First-principles data

According to r²SCAN+rVV10//rev-vdW-DF2, O2 adsorbed on Ru(10-15) precovered with 1.8 (EtCp) per nm² (1.69 nm² cell) (remark: the same calculation in rev-vdW-DF2 missed its lab check on clean surfaces; an adsorbed state may be short-lived; it may split as it lands; the clean surface's cell may differ in width) has a change in adsorption energy from the clean surface (positive if weaker) of 0.53 eV.